Computed values

- Ru0.367Pb0.633Te [No. 225], random mixed crystal: r2SCAN+rVV10 (remark: The cell didn't keep the structure that is given, since its atoms moved up to 1.8 Å from their sites, so its values are those of a distorted form) ΔE_mix 31.4 meV per atom, interaction parameter Ω 0.270 eV per shared site, crystallographic density Dx 8.67 g/cc, unit-cell volume increase over the Vegard value 0.4 %
- Cu2Zn0.5Mg0.5SiS4 [No. 31], random mixed crystal: r2SCAN meta-GGA ΔE_mix 1.4 meV per atom, interaction parameter Ω 0.046 eV per shared site, crystallographic density Dx 3.73 g/cc, unit-cell volume increase over the Vegard value 0.0 %